Relaxed structures from a DFT study of interstitial O near the interface of amorphous Al2O3 on monolayer MoS2

They can include metastable forms and reference structures, such as a clean host or a free molecule. Learned potentials proposed many of the starting structures, and made any amorphous part.

A periodic cell (Al60H8Mo16O95S32, charge -1, net moment 1 μB), relaxed in r2SCAN+rVV10:
211
Lattice="12.6898 0 0 0 10.9897 0 0 0 19.6064" pbc="T T T"
S 6.556 1.886 1.446
S 8.174 4.651 1.441
S 6.574 7.401 1.438
S 3.393 1.846 1.501
S 9.73 1.946 1.462
S 4.983 4.607 1.461
S 11.384 4.687 1.521
S 3.407 7.333 1.543
S 9.758 7.432 1.464
S 4.963 10.107 1.475
S 8.134 10.156 1.456
S 11.238 10.203 1.464
S 0.223 1.932 1.598
S 1.83 4.642 1.577
S 1.807 10.071 1.598
S 0.321 7.41 1.761
Mo 4.996 0.952 3.032
Mo 8.138 1.002 3.008
Mo 6.586 3.717 3.003
Mo 9.75 3.768 3.029
Mo 5.05 6.44 3.027
Mo 8.151 6.492 2.986
Mo 6.569 9.229 3.02
Mo 9.7 9.272 3.041
Mo 1.829 0.954 3.092
Mo 11.261 1.022 3.055
Mo 3.43 3.663 3.065
Mo 0.245 3.759 3.145
Mo 11.258 6.51 3.09
Mo 3.472 9.15 3.098
Mo 0.035 9.376 3.122
Mo 1.981 6.375 3.22
S 3.443 1.833 4.614
S 0.211 1.88 4.64
S 6.575 1.902 4.575
S 9.686 1.957 4.583
S 5.04 4.601 4.589
S 8.151 4.665 4.56
S 11.306 4.698 4.631
S 6.612 7.39 4.572
S 9.64 7.419 4.593
S 1.805 10.056 4.601
S 5.027 10.135 4.621
S 8.117 10.173 4.585
S 1.916 4.512 4.696
S 3.604 7.338 4.655
S 11.175 10.28 4.672
S 12.405 7.728 4.864
O 1.093 7.008 5.064
H 2.094 10.602 6.567
H 8.442 6.884 6.765
H 9.117 1.786 7.003
H 3.267 2.26 7.31
O 11.46 3.446 7.321
O 2.3 2.569 7.376
O 2.365 10.841 7.476
O 11.72 6.516 7.703
O 8.595 6.818 7.721
O 10.612 9.087 7.683
O 12.418 0.574 7.837
O 9.521 1.545 7.844
O 4.783 1.971 7.79
O 0.823 8.832 7.873
O 6.715 4.488 8.023
Al 11.303 1.957 8.145
O 3.927 4.722 8.113
Al 12.074 4.824 8.116
O 1.141 5.274 8.082
Al 1.406 1.24 8.237
Al 10.301 7.488 8.197
Al 12.069 9.808 8.225
Al 0.848 7.075 8.291
O 2.802 7.507 8.331
Al 5.32 3.537 8.405
O 4.632 9.82 8.441
Al 2.273 3.996 8.476
Al 2.587 9.309 8.468
Al 7.199 6.006 8.611
O 5.693 7.067 8.594
Al 5.233 0.539 8.69
Al 4.033 6.35 8.769
O 6.904 1.001 9.126
O 0.557 2.696 9.231
Al 8.626 1.335 9.391
Al 5.608 8.659 9.381
O 2.421 1.04 9.681
O 10.913 1.868 9.909
O 11.636 4.763 9.854
O 10.176 7.163 9.906
O 0.313 7.246 10.006
O 12.093 9.842 10.015
O 5.331 3.327 10.205
O 2.702 3.699 10.164
O 2.239 9.585 10.244
O 9.432 10.958 10.173
O 7.674 6.128 10.318
O 6.972 9.273 10.26
O 4.933 0.479 10.507
O 3.783 6.096 10.531
O 8.093 2.504 10.635
Al 1.689 2.329 10.659
Al 11.86 3.195 10.66
Al 11.272 0.224 10.809
Al 11.604 6.334 10.75
Al 6.277 1.857 10.863
O 4.73 8.502 10.903
Al 0.65 8.783 10.907
Al 3.202 0.079 10.957
Al 4.069 4.386 11.118
Al 8.312 10.034 11.107
Al 9.011 7.086 11.326
O 0.191 0.885 11.391
Al 3.497 7.492 11.642
O 0.568 3.194 11.844
Al 6.909 5.546 11.789
Al 5.706 9.882 11.76
O 9.251 8.771 11.868
O 7.131 0.112 12.009
O 10.636 3.458 12.027
Al 8.914 3.061 12.06
O 10.309 6.156 12.103
O 1.838 7.869 12.144
O 2.679 1.61 12.15
O 5.389 4.904 12.304
O 12.642 5.647 12.257
O 12.131 8.368 12.33
O 3.984 10.287 12.433
O 10.701 10.781 12.506
O 5.94 2.218 12.633
O 2.947 4.324 12.649
O 7.781 4.252 12.681
O 7.812 6.734 12.744
Al 0.811 1.492 12.915
Al 1.076 4.379 13.102
Al 11.019 4.869 13.093
Al 0.535 7.114 13.142
Al 10.639 9.069 13.058
O 8.887 1.749 13.208
O 6.283 8.958 13.202
O 4.086 7.073 13.325
Al 7.153 1.187 13.631
Al 3.275 2.648 13.631
Al 10.386 1.001 13.717
Al 6.152 3.756 13.704
O 1.477 10.967 13.778
Al 3.214 10.763 13.882
Al 3.464 5.536 14.025
O 12.065 1.502 14.088
O 1.546 2.801 14.146
Al 8.186 5.666 14.107
O 1.632 5.823 14.152
Al 4.985 8.336 14.184
O 12.253 4.291 14.315
O 9.711 4.732 14.314
O 4.401 3.826 14.507
O 9.528 8.589 14.483
O 3.807 1.232 14.67
O 12.167 7.093 14.675
O 6.946 2.556 14.832
O 6.632 5.192 14.806
Al 7.562 9.082 14.771
O 7.016 10.844 14.817
O 3.74 9.443 14.947
O 11.765 9.696 14.9
Al 0.334 10.876 15.099
O 9.836 0.38 15.222
Al 12.661 2.77 15.395
O 6.101 8.186 15.518
Al 0.125 5.583 15.676
O 8.537 6.506 15.722
O 3.724 5.828 15.813
Al 10.197 7.074 15.77
Al 9.979 4.287 16.044
Al 12.612 8.313 16.006
Al 10.101 9.747 16.038
O 1.23 9.546 16.141
O 10.873 2.759 16.239
O 0.576 1.225 16.256
Al 4.465 4.281 16.289
Al 4.147 1.37 16.424
O 11.077 5.615 16.405
O 8.317 9.563 16.444
O 0.744 4.056 16.491
Al 2.948 9.471 16.524
Al 7.088 2.691 16.6
Al 7.162 5.447 16.595
O 1.036 6.933 16.638
Al 9.92 1.337 16.697
Al 7.136 10.948 16.665
O 3.411 2.939 16.831
O 8.405 4.07 16.786
O 10.968 8.293 16.775
O 5.804 1.255 16.892
O 5.972 4.028 17.052
Al 2.716 6.563 17.119
O 3.064 0.143 17.216
O 8.229 1.38 17.156
Al 5.645 8.019 17.211
O 3.712 8.086 17.332
O 10.642 10.923 17.478
Al 2.033 3.756 17.637
Al 1.417 0.743 17.703
O 6.395 6.584 17.679
O 6.018 9.727 17.714
H 11.414 10.768 18.063
O 2.751 5.21 18.179
H 5.547 10.142 18.448
O 1.56 2.312 18.579
O 0.37 10.7 18.584
H 1.008 2.334 19.393
H 0.629 10.209 19.369

A periodic cell (Al60H8Mo16O95S32), relaxed in r2SCAN+rVV10:
211
Lattice="12.6898 0 0 0 10.9897 0 0 0 19.6064" pbc="T T T"
S 9.771 7.223 1.447
S 0.249 1.75 1.544
S 3.47 1.743 1.532
S 6.606 1.689 1.491
S 9.778 1.702 1.468
S 8.196 4.449 1.464
S 11.397 4.456 1.461
S 0.284 7.224 1.46
S 5.013 9.93 1.547
S 8.16 9.929 1.498
S 1.879 9.963 1.52
S 11.342 9.963 1.48
S 1.875 4.482 1.557
S 5.038 4.49 1.571
S 6.573 7.179 1.563
S 3.494 7.184 1.724
Mo 8.201 0.782 3.038
Mo 11.357 0.799 3.042
Mo 9.797 3.547 3.015
Mo 8.236 6.28 3.033
Mo 11.36 6.306 2.993
Mo 9.776 9.042 3.036
Mo 0.237 9.052 3.027
Mo 1.846 0.833 3.052
Mo 5.04 0.786 3.082
Mo 6.644 3.505 3.059
Mo 0.268 3.573 3.085
Mo 3.459 3.556 3.122
Mo 1.776 6.31 3.115
Mo 6.614 9.023 3.109
Mo 3.403 9.098 3.14
Mo 5.119 6.231 3.24
S 0.245 1.733 4.618
S 3.446 1.697 4.628
S 6.647 1.682 4.623
S 9.784 1.726 4.581
S 8.243 4.442 4.596
S 11.349 4.501 4.574
S 0.155 7.231 4.607
S 9.811 7.21 4.576
S 1.761 10.03 4.593
S 8.223 9.96 4.624
S 11.352 9.964 4.595
S 5.119 4.328 4.673
S 1.847 4.482 4.667
S 6.771 7.194 4.656
S 5.032 9.957 4.672
S 2.936 7.487 4.919
O 4.272 6.716 5.154
H 1.984 10.606 6.599
H 8.393 6.962 6.774
H 9.13 1.977 7.065
H 3.265 2.318 7.309
O 11.448 3.509 7.315
O 2.293 2.625 7.357
O 2.347 10.887 7.455
O 10.605 9.141 7.649
O 11.702 6.58 7.691
O 8.573 6.88 7.722
O 12.411 0.631 7.827
O 4.769 2.024 7.775
O 9.527 1.643 7.875
O 0.812 8.89 7.861
O 6.695 4.545 8.014
O 3.905 4.772 8.114
Al 12.056 4.891 8.111
O 1.126 5.338 8.061
Al 1.403 1.295 8.226
Al 11.33 2.034 8.183
Al 10.282 7.55 8.192
Al 12.053 9.865 8.219
Al 0.832 7.14 8.305
O 2.788 7.562 8.329
Al 5.3 3.592 8.405
O 4.604 9.876 8.446
Al 2.248 4.047 8.476
Al 2.587 9.366 8.477
Al 7.178 6.061 8.615
O 5.675 7.124 8.597
Al 5.214 0.599 8.696
Al 4.019 6.4 8.767
O 6.885 1.063 9.122
O 0.541 2.748 9.203
Al 8.602 1.398 9.396
Al 5.588 8.714 9.387
O 2.418 1.098 9.668
O 11.622 4.835 9.849
O 10.931 1.928 9.944
O 10.158 7.23 9.901
O 0.297 7.31 10.009
O 12.072 9.896 10.006
O 9.42 0.036 10.169
O 5.304 3.377 10.201
O 2.667 3.752 10.166
O 2.223 9.646 10.244
O 7.658 6.181 10.319
O 6.953 9.336 10.257
O 4.917 0.537 10.51
O 3.76 6.151 10.529
O 8.072 2.566 10.64
Al 1.656 2.369 10.654
Al 11.823 3.288 10.684
Al 11.275 0.282 10.816
Al 11.584 6.409 10.754
Al 6.255 1.915 10.869
O 4.714 8.556 10.91
Al 0.637 8.851 10.911
Al 3.185 0.14 10.961
Al 4.042 4.439 11.115
Al 8.294 10.1 11.099
Al 8.987 7.149 11.322
O 0.221 0.904 11.394
Al 3.482 7.543 11.646
O 0.538 3.238 11.841
Al 6.889 5.607 11.791
Al 5.69 9.94 11.766
O 9.227 8.834 11.861
O 7.115 0.172 12.009
O 10.605 3.542 12.034
Al 8.89 3.124 12.068
O 10.294 6.235 12.105
O 1.822 7.929 12.145
O 2.664 1.664 12.151
O 5.37 4.958 12.296
O 12.624 5.704 12.253
O 12.113 8.426 12.324
O 3.969 10.346 12.438
O 10.695 10.837 12.507
O 5.924 2.277 12.636
O 2.924 4.381 12.648
O 7.76 4.315 12.692
O 7.79 6.798 12.745
Al 0.808 1.535 12.92
Al 10.613 9.12 13.04
Al 1.055 4.431 13.097
Al 10.997 4.948 13.1
Al 0.519 7.172 13.138
O 8.875 1.808 13.212
O 6.265 9.019 13.21
O 4.068 7.124 13.332
Al 7.137 1.247 13.633
Al 3.261 2.705 13.627
Al 10.373 1.056 13.717
Al 6.139 3.818 13.7
O 1.469 0.03 13.807
Al 3.206 10.821 13.89
Al 3.438 5.592 14.03
O 12.056 1.552 14.091
O 1.53 2.857 14.143
Al 8.161 5.737 14.114
O 1.609 5.879 14.154
Al 4.968 8.388 14.187
O 12.234 4.352 14.313
O 9.693 4.814 14.321
O 4.388 3.885 14.498
O 9.524 8.652 14.483
O 3.796 1.293 14.676
O 12.152 7.158 14.672
O 6.931 2.619 14.835
O 6.609 5.257 14.817
Al 7.545 9.142 14.774
O 7.004 10.906 14.82
O 11.768 9.756 14.92
O 3.71 9.489 14.951
Al 0.311 10.958 15.113
O 9.831 0.437 15.225
Al 12.648 2.839 15.391
O 6.083 8.243 15.524
Al 0.117 5.65 15.67
O 8.517 6.581 15.729
O 3.7 5.873 15.829
Al 10.183 7.138 15.772
Al 9.97 4.355 16.045
Al 12.597 8.382 15.998
Al 10.091 9.806 16.04
O 10.861 2.826 16.235
O 1.198 9.642 16.238
O 0.562 1.304 16.265
Al 4.479 4.336 16.267
Al 4.141 1.439 16.427
O 11.068 5.682 16.408
O 8.306 9.626 16.447
O 0.735 4.124 16.486
Al 2.938 9.529 16.533
Al 7.083 2.759 16.602
Al 7.155 5.517 16.606
O 1.028 7.012 16.628
Al 7.127 0.024 16.664
Al 9.908 1.406 16.691
O 3.413 3.014 16.835
O 8.399 4.138 16.792
O 10.957 8.356 16.785
O 5.795 1.32 16.901
O 5.969 4.094 17.066
Al 2.699 6.621 17.131
O 3.069 0.203 17.226
O 8.22 1.445 17.158
Al 5.635 8.081 17.217
O 3.699 8.145 17.348
O 10.63 0.009 17.492
Al 2.025 3.825 17.63
Al 1.412 0.785 17.691
O 6.39 6.653 17.699
O 6.011 9.793 17.717
H 11.408 10.884 18.071
O 2.682 5.29 18.221
H 5.489 10.235 18.396
O 1.569 2.362 18.568
O 0.378 10.847 18.715
H 0.531 9.928 18.936
H 1.011 2.38 19.369

A periodic cell (Al60H8Mo16O95S32), relaxed in r2SCAN+rVV10:
211
Lattice="12.6898 0 0 0 10.9897 0 0 0 19.6064" pbc="T T T"
S 6.277 1.671 1.437
S 9.483 1.703 1.413
S 4.715 4.416 1.441
S 7.888 4.431 1.393
S 11.087 4.466 1.413
S 6.306 7.177 1.416
S 9.5 7.193 1.396
S 7.891 9.944 1.391
S 11.071 9.96 1.423
S 3.137 1.668 1.514
S 12.645 1.737 1.494
S 1.568 4.476 1.506
S 0.008 7.221 1.464
S 3.164 7.22 1.524
S 4.7 9.904 1.509
S 1.622 9.911 1.732
Mo 7.908 6.264 2.948
Mo 7.894 0.779 2.965
Mo 11.049 0.797 2.995
Mo 3.154 3.518 3.042
Mo 6.32 3.512 2.982
Mo 9.483 3.548 2.957
Mo 12.632 3.577 3.029
Mo 4.762 6.229 3.011
Mo 11.082 6.289 2.974
Mo 6.36 9.008 2.988
Mo 9.469 9.038 2.951
Mo 4.738 0.757 3.055
Mo 1.499 0.866 3.095
Mo 1.573 6.297 3.065
Mo 12.557 9.027 3.061
Mo 3.26 8.958 3.198
S 9.458 1.725 4.521
S 7.91 4.447 4.522
S 11.028 4.491 4.541
S 6.366 7.164 4.543
S 9.479 7.198 4.503
S 7.925 9.945 4.531
S 3.158 1.685 4.606
S 6.349 1.699 4.56
S 12.572 1.801 4.605
S 1.552 4.448 4.601
S 4.77 4.405 4.576
S 3.237 7.058 4.627
S 12.637 7.197 4.591
S 4.904 9.924 4.614
S 10.948 9.958 4.567
S 1.002 10.215 4.838
O 2.377 9.482 5.072
H 2.646 10.715 6.544
H 8.55 6.885 6.775
H 9.269 1.945 7.064
H 3.381 2.329 7.328
O 11.551 3.522 7.313
O 2.403 2.628 7.364
O 2.525 10.893 7.485
O 11.796 6.587 7.714
O 8.68 6.863 7.736
O 10.714 9.144 7.657
O 12.53 0.634 7.843
O 4.868 2.017 7.783
O 9.661 1.643 7.891
O 0.916 8.89 7.883
O 6.789 4.537 8.024
O 3.997 4.767 8.132
Al 12.15 4.897 8.127
O 1.22 5.341 8.079
Al 1.523 1.284 8.21
Al 11.471 2.056 8.21
Al 10.381 7.559 8.215
Al 12.161 9.873 8.228
Al 0.927 7.139 8.324
O 2.886 7.551 8.333
Al 5.394 3.585 8.419
O 4.747 9.859 8.439
Al 2.332 4.042 8.493
Al 2.681 9.348 8.474
Al 7.28 6.05 8.629
O 5.773 7.107 8.613
Al 5.325 0.586 8.697
Al 4.112 6.393 8.79
O 6.992 1.062 9.129
O 0.628 2.754 9.189
Al 8.712 1.403 9.403
Al 5.701 8.702 9.4
O 2.49 1.091 9.68
O 11.704 4.844 9.864
O 10.247 7.249 9.924
O 11.028 1.938 9.966
O 0.39 7.31 10.026
O 12.171 9.9 10.017
O 9.52 0.039 10.184
O 5.393 3.372 10.213
O 2.749 3.739 10.181
O 2.328 9.637 10.243
O 7.753 6.178 10.335
O 7.061 9.323 10.28
O 5.01 0.532 10.508
O 3.844 6.145 10.546
O 8.168 2.567 10.65
Al 1.721 2.358 10.659
Al 11.893 3.307 10.713
Al 11.369 0.284 10.828
Al 11.67 6.42 10.774
Al 6.351 1.909 10.877
O 4.814 8.547 10.919
Al 0.733 8.853 10.922
Al 3.278 0.14 10.963
Al 4.125 4.43 11.129
Al 8.395 10.105 11.118
Al 9.074 7.161 11.346
O 0.318 0.91 11.399
Al 3.573 7.544 11.658
Al 6.974 5.607 11.804
Al 5.784 9.935 11.774
O 0.617 3.242 11.85
O 9.323 8.843 11.894
O 7.203 0.174 12.017
Al 8.971 3.126 12.084
O 10.682 3.552 12.057
O 10.378 6.242 12.123
O 2.751 1.665 12.161
O 1.915 7.933 12.159
O 5.454 4.954 12.308
O 0.018 5.706 12.268
O 12.206 8.428 12.336
O 4.06 10.346 12.441
O 10.789 10.844 12.519
O 6.012 2.275 12.645
O 7.842 4.316 12.709
O 3.007 4.38 12.662
O 7.871 6.799 12.761
Al 0.893 1.537 12.932
Al 1.137 4.433 13.11
Al 11.078 4.958 13.122
Al 10.717 9.13 13.078
O 8.957 1.809 13.226
Al 0.609 7.174 13.152
O 6.353 9.019 13.222
O 4.155 7.123 13.347
Al 7.221 1.246 13.646
Al 3.34 2.704 13.636
Al 10.455 1.057 13.731
Al 6.219 3.815 13.712
O 1.551 0.03 13.807
Al 3.29 10.823 13.891
Al 3.52 5.591 14.045
O 12.136 1.556 14.098
Al 8.238 5.738 14.131
O 1.609 2.857 14.155
O 1.693 5.88 14.165
Al 5.051 8.392 14.197
O 12.314 4.352 14.327
O 9.772 4.82 14.34
O 4.468 3.88 14.515
O 9.597 8.647 14.504
O 3.872 1.294 14.687
O 12.232 7.152 14.683
O 7.011 2.617 14.849
O 6.686 5.253 14.832
Al 7.626 9.139 14.785
O 7.085 10.905 14.831
O 11.835 9.749 14.906
O 3.801 9.498 14.959
Al 0.394 10.939 15.113
O 9.908 0.434 15.237
Al 0.036 2.832 15.402
O 6.164 8.238 15.534
Al 0.191 5.646 15.684
O 3.772 5.862 15.849
O 8.59 6.577 15.75
Al 10.255 7.135 15.788
Al 12.674 8.373 16.013
Al 10.046 4.352 16.062
Al 10.161 9.801 16.052
O 10.937 2.821 16.25
O 1.282 9.621 16.191
O 0.631 1.286 16.274
Al 4.553 4.327 16.283
Al 4.212 1.434 16.439
O 11.144 5.68 16.426
O 0.81 4.119 16.497
Al 3.009 9.526 16.532
O 8.378 9.622 16.464
Al 7.16 2.755 16.615
Al 7.229 5.513 16.62
O 1.1 7.001 16.646
Al 7.202 0.02 16.675
Al 9.987 1.397 16.706
O 8.474 4.135 16.809
O 11.034 8.355 16.792
O 5.868 1.315 16.912
O 3.483 3.008 16.862
O 6.044 4.088 17.081
Al 2.771 6.618 17.147
O 3.135 0.201 17.238
O 8.297 1.44 17.172
Al 5.707 8.079 17.223
O 3.772 8.144 17.351
O 10.707 10.985 17.501
Al 2.094 3.829 17.647
Al 1.481 0.79 17.707
O 6.459 6.649 17.711
O 6.079 9.791 17.729
H 11.477 10.829 18.081
O 2.754 5.29 18.245
H 5.524 10.247 18.371
O 1.601 2.376 18.584
O 0.45 10.792 18.663
H 0.964 2.412 19.318
H 0.746 10.132 19.295

A periodic cell (Al60H8Mo16O95S32), relaxed in r2SCAN+rVV10:
211
Lattice="12.6898 0 0 0 10.9897 0 0 0 19.6064" pbc="T T T"
S 1.457 0.593 1.546
S 4.599 0.583 1.491
S 7.796 0.58 1.489
S 10.941 0.589 1.527
S 6.198 3.32 1.489
S 9.376 3.315 1.509
S 3.03 3.351 1.509
S 7.787 6.04 1.467
S 1.427 6.088 1.539
S 4.601 6.065 1.486
S 10.961 6.071 1.511
S 3.009 8.829 1.509
S 6.19 8.817 1.507
S 9.392 8.834 1.476
S 12.547 8.822 1.515
S 12.517 3.347 1.565
Mo 6.194 5.156 3.043
Mo 7.818 7.878 3.01
Mo 6.202 10.681 3.047
Mo 1.45 2.438 3.075
Mo 4.614 2.412 3.052
Mo 7.782 2.404 3.054
Mo 10.944 2.406 3.096
Mo 3.032 5.171 3.071
Mo 9.365 5.151 3.057
Mo 12.537 5.177 3.099
Mo 1.438 7.918 3.085
Mo 4.589 7.885 3.055
Mo 10.949 7.908 3.058
Mo 9.362 10.647 3.067
Mo 3.041 10.652 3.075
Mo 12.526 10.656 3.067
S 6.234 8.803 4.503
S 1.428 0.592 4.585
S 4.623 0.587 4.626
S 7.777 0.578 4.625
S 10.938 0.566 4.641
S 3.05 3.34 4.614
S 6.195 3.33 4.611
S 9.348 3.328 4.627
S 12.548 3.33 4.645
S 4.625 6.073 4.627
S 7.777 6.07 4.598
S 10.932 6.081 4.626
S 3.035 8.824 4.641
S 9.355 8.805 4.609
S 12.523 8.825 4.628
S 1.445 6.087 4.65
O 6.317 8.766 5.989
H 1.699 0.004 6.601
H 7.779 7.851 6.992
H 8.8 2.49 7.12
H 2.917 2.654 7.331
O 11.069 3.882 7.315
O 1.938 2.95 7.37
O 2.014 0.223 7.489
O 10.261 9.511 7.649
O 11.34 6.95 7.716
O 12.068 0.983 7.827
O 4.411 2.363 7.778
O 8.157 7.369 7.752
O 9.182 2.014 7.865
O 0.466 9.232 7.885
O 6.341 4.892 8.014
O 3.538 5.102 8.121
Al 11.683 5.256 8.122
O 0.757 5.675 8.077
Al 1.056 1.623 8.238
Al 10.998 2.401 8.195
Al 9.91 7.927 8.205
Al 11.713 10.217 8.228
Al 0.476 7.481 8.328
O 2.425 7.887 8.337
Al 4.947 3.932 8.409
Al 1.874 4.376 8.489
Al 2.243 9.691 8.495
O 4.241 10.206 8.462
Al 6.82 6.418 8.61
O 5.3 7.444 8.625
Al 4.858 0.929 8.693
Al 3.65 6.726 8.79
O 6.53 1.397 9.116
O 0.176 3.087 9.198
Al 8.248 1.736 9.384
Al 5.228 9.043 9.391
O 2.052 1.429 9.684
O 11.256 5.178 9.861
O 9.802 7.57 9.91
O 10.578 2.268 9.954
O 12.636 7.646 10.031
O 11.721 10.234 10.014
O 9.064 0.371 10.158
O 4.947 3.716 10.204
O 2.301 4.076 10.176
O 7.304 6.499 10.322
O 6.593 9.666 10.263
O 1.873 9.974 10.262
O 4.56 0.88 10.507
O 3.381 6.476 10.547
O 7.715 2.894 10.64
Al 1.283 2.697 10.664
Al 11.453 3.634 10.7
Al 10.916 0.619 10.819
Al 11.223 6.753 10.769
Al 5.895 2.248 10.867
O 4.359 8.878 10.921
Al 0.282 9.188 10.928
Al 2.835 0.475 10.969
Al 3.675 4.765 11.126
Al 7.939 10.435 11.094
Al 8.621 7.478 11.326
O 12.553 1.239 11.397
Al 3.118 7.874 11.66
O 0.171 3.57 11.849
Al 6.527 5.927 11.79
Al 5.341 10.257 11.775
O 8.863 9.165 11.864
O 6.759 0.494 12.015
O 10.236 3.879 12.044
Al 8.525 3.45 12.073
O 9.93 6.571 12.116
O 2.302 1.993 12.159
O 1.462 8.265 12.169
O 5.006 5.283 12.304
O 12.259 6.032 12.268
O 11.749 8.752 12.335
O 3.623 10.681 12.44
O 10.331 0.175 12.505
O 5.567 2.602 12.636
O 7.395 4.639 12.701
O 2.557 4.703 12.66
O 7.423 7.12 12.748
Al 0.445 1.858 12.929
Al 10.246 9.447 13.049
Al 0.688 4.756 13.11
Al 10.632 5.282 13.112
O 8.512 2.135 13.216
Al 0.156 7.499 13.154
O 5.909 9.336 13.219
O 3.705 7.444 13.344
Al 6.775 1.568 13.636
Al 2.894 3.023 13.635
Al 10.007 1.377 13.722
Al 5.775 4.139 13.704
O 1.107 0.347 13.798
Al 2.845 0.146 13.89
Al 3.073 5.911 14.038
O 11.69 1.871 14.093
Al 7.791 6.063 14.121
O 1.162 3.175 14.153
O 1.244 6.201 14.168
Al 4.612 8.703 14.195
O 11.866 4.67 14.323
O 9.327 5.145 14.331
O 4.026 4.199 14.503
O 9.148 8.973 14.486
O 3.427 1.608 14.682
O 11.78 7.469 14.685
O 6.636 0.237 14.823
O 6.564 2.939 14.842
O 6.242 5.577 14.828
Al 7.18 9.461 14.776
O 11.39 10.072 14.921
O 3.362 9.81 14.953
Al 12.643 0.265 15.108
O 9.456 0.753 15.223
Al 12.277 3.144 15.397
O 5.722 8.553 15.532
Al 12.434 5.958 15.684
O 8.147 6.902 15.741
O 3.33 6.177 15.839
Al 9.816 7.448 15.779
Al 12.226 8.691 16.012
Al 9.716 10.12 16.042
Al 9.601 4.668 16.052
O 10.49 3.136 16.238
O 0.847 9.927 16.181
O 0.19 1.598 16.272
Al 4.113 4.641 16.271
Al 3.769 1.738 16.431
O 10.699 5.992 16.424
O 0.361 4.424 16.496
Al 2.572 9.829 16.525
O 7.931 9.942 16.453
Al 6.715 3.078 16.608
Al 6.787 5.838 16.616
Al 6.757 0.341 16.665
Al 9.536 1.714 16.693
O 0.652 7.311 16.651
O 3.049 3.314 16.836
O 8.03 4.457 16.802
O 10.584 8.67 16.789
O 5.424 1.634 16.908
O 5.6 4.412 17.077
Al 2.326 6.919 17.139
O 2.693 0.501 17.234
O 7.849 1.763 17.163
Al 5.269 8.397 17.224
O 3.33 8.446 17.347
O 10.239 0.312 17.498
Al 1.66 4.112 17.623
Al 1.032 1.072 17.705
O 6.027 6.974 17.719
O 5.632 10.114 17.721
H 11.039 0.165 18.044
O 2.315 5.576 18.223
H 5.083 10.583 18.361
O 12.653 0.076 18.613
O 1.196 2.65 18.575
H 0.159 10.3 19.154
H 0.614 2.766 19.35
